DFT results

According to r2SCAN on HSE06 geometries, Ag substituting for Si (Ag<sub>Si</sub>) in 3C-silicon carbide (3C polytype, charge -1, spin 1, about C3v symmetry, nucleus: C with 4 Si at 1.87 to 1.89 Å, 2.91 Å from the atom with the most spin, mean of 3 alike) has a Voronoi atomic spin population ρ of 0.023 electrons.

At the HSE06 level, a defect pair of Ti substituting for Hf and F substituting for O (Ti<sub>Hf</sub>–F<sub>O</sub>) in ferroelectric orthorhombic hafnia (charge -1, spin 1, on the O site with 3 Hf at a mean 2.10 Å, about C1 symmetry, nucleus: Hf with 7 O at 2.06 to 2.29 Å, 3.48 Å from the atom with the most spin) (remark: the electron may be partly the host's own) shows a Voronoi atomic spin population ρ of 0.004 electrons and a d contribution to the site's PAW-sphere spin magnetisation of 0.003 electrons.

At the PBEsol on HSE06 geometries level, Co at an interstitial site (Co<sub>i</sub>) in c-silicon (charge 0, spin 1/2, about D3d symmetry, nucleus: Si with 1 Co at 2.33 Å and 4 Si at 2.33 to 2.43 Å, 2.33 Å from the atom with the most spin, mean of 6 alike) (remark: not HSE06's ground state; another electronic state than HSE06's; not a gapped ground state in this method) shows a Voronoi atomic spin population ρ of 0.028 electrons.

According to r2SCAN on HSE06 geometries, a defect pair of Y substituting for Hf and Ti substituting for Hf (Y<sub>Hf</sub>–Ti<sub>Hf</sub>) in zircon-type hafnium orthosilicate (charge 0, spin 1/2, about C1 symmetry, nucleus: Si with 4 O at 1.58 to 1.67 Å, 1.67 Å from the atom with the most spin) has a Voronoi atomic spin population ρ of -0.005 electrons.

At the PBEsol on HSE06 geometries level, a defect pair of La substituting for Al and Cl substituting for O (La<sub>Al</sub>–Cl<sub>O</sub>) in alpha-aluminum oxide (charge 0, spin 1/2, about C1 symmetry, nucleus: Al with 5 O at 1.79 to 1.95 Å and 1 Cl at 2.25 Å, 3.4 Å from the atom with the most spin) (remark: this charge is never the stable one) shows a Voronoi atomic spin population ρ of 0.013 electrons.

At the r2SCAN on HSE06 geometries level, Sc on Hf's site next to interstitial H in HfZrO4 (space group Pc) (polar orthorhombic phase, Hf and Zr in alternate (001) planes, charge +1, spin 1/2, about C1 symmetry, nucleus: Sc with 7 O at 2.05 to 2.32 Å and 1 H at 2.28 Å, part of the defect, 2.15 Å from the atom with the most spin) shows a Voronoi atomic spin population ρ of -0.013 electrons.

According to DD-PBE0 on HSE06 geometries, N on P's site next to a vacancy of Ga in zinc-blende GaP (space group F-43m) (charge -1, spin 1, about C3v symmetry, nucleus: Ga with 4 P at 2.36 to 2.37 Å, 4.6 Å from the atom with the most spin, mean of 6 alike) has a Voronoi atomic spin population ρ of -0.001 electrons.

At the r2SCAN on HSE06 geometries level, a defect pair of a substitutional Mg dopant and a substitutional B dopant (Mg<sub>C</sub>–B<sub>C</sub>) in carbon (space group Fd-3m) (charge 0, spin 1/2, about Cs symmetry, nucleus: C with 3 C at 1.48 to 1.50 Å and 1 Mg at 1.87 Å, 2.92 Å from the atom with the most spin, mean of 2 alike) shows a Voronoi atomic spin population ρ of 0.090 electrons.

According to HSE06, a defect pair of N substituting for O and N substituting for O (N<sub>O</sub>–N<sub>O</sub>) in hexagonal lanthana (charge +3, spin 1/2, on the O site with 4 La at a mean 2.39 Å and the O site with 4 La at a mean 2.39 Å, about Ci symmetry, nucleus: La with 6 O at 2.34 to 2.64 Å and 1 N at 2.99 Å, 2.99 Å from the atom with the most spin, mean of 2 alike) has a Voronoi atomic spin population ρ of 0.000 electrons.

At the PBEsol on HSE06 geometries level, Mn at an interstitial site (Mn<sub>i</sub>) in zinc-blende Si<sub>0.5</sub>Ge<sub>0.5</sub> (space group F-43m) (an ordered alloy, charge 0, spin 3/2, about C3v symmetry, nucleus: Si with 4 Ge at 2.40 Å, 9.91 Å from the atom with the most spin, mean of 3 alike) (remark: the ground state is unsure) shows a Voronoi atomic spin population ρ of 0.000 electrons.

At the HSE06 level, a defect pair of a N monovacancy and Sc substituting for Al (V<sub>N</sub>–Sc<sub>Al</sub>) in wurtzite aluminum nitride (charge 0, spin 1/2, about Cs symmetry, nucleus: Sc with 4 N at 2.08 to 2.88 Å, part of the defect and with the most spin) shows a Voronoi atomic spin population ρ of 0.362 electrons, a spin-up minus spin-down s occupation in the atom's PAW sphere of 0.006 electrons, a l = 1 component of the spin population in the atom's PAW sphere of 0.031 electrons and a d contribution to the site's PAW-sphere spin magnetisation of 0.234 electrons.

According to r2SCAN on HSE06 geometries, Cl on O's site next to Sr on Zr's site in monoclinic ZrO2 (space group P21/c) (charge -2, spin 1/2, on the O site with 3 Zr at a mean 2.09 Å, about C1 symmetry, nucleus: Zr with 7 O at 2.05 to 2.27 Å, 5.57 Å from the atom with the most spin) has a Voronoi atomic spin population ρ of 0.006 electrons.